{"formula": "α-Al2O3", "sg": "R-3c", "case": "Ca on Al's site next to La on Al's site, charge 0, spin 1/2, about C1 symmetry, nucleus: Ca with 6 O at 2.03 to 2.47 Å, part of the defect, 2.47 Å from the atom with the most spin", "xc": "PBEsol on HSE06 geometries", "remark": "the isotropic part lacks core polarization", "isotropic ⁴³Ca hyperfine coupling a [MHz]": 2.46, "anisotropic ⁴³Ca hyperfine constant b (A∥ = a + 2b) [MHz]": -0.43}